First-principles data

| compound | space group | case | functional | remark | result |
|---|---|---|---|---|---|
| C$_{6}$H$_{2}$Cl$_{2}$O$_{4}$ | #14 | at 1.5 GPa | DFT (r2SCAN) | - | m$_{e}$* 2.88 m_e |
| FeCo$_{2}$Rh | #119 | - | DFT (r2SCAN) | doubtful | atomic volume 12 A^3/atom |
| WAu$_{3}$ | #59 | +0.75% uniaxial strain along [010] | HSE12 | - | atomic volume 17 A^3/atom |
| RbIF | #139 | - | DFT (PBEsol) | - | computed E$_{g}$ 1.4 eV |